aluminium trichloride (#167)
functional: PET-OMat-S+D3(BJ) (machine-learned potential)
B_0: 44 GPa

LiMg2Zn (#225), cell parameters taken from LiMg2Hg
functional: MACE-MPA-0 (machine-learned potential)
B_0: 23 GPa

GePbCSn (Pmm2)
functional: PET-OMat-S (machine-learned potential)
B_0: 51 GPa

ordered InP0.625Sb0.375 (#6)
functional: PET-MAD-S 1.6 (machine-learned potential)
B_0: 55 GPa